DFT results

MACE-MPA-0 (machine-learned potential) run on uranium cobalt silicide (U₂Co₃Si) (space group P6₃/mmc, no. 194) finished: cell volume per atom = 13.9 A^3/atom
r2SCAN meta-GGA run on Ti₄NbCN₄ (space group R3m, no. 160) finished: cell volume per atom = 9.9 A^3/atom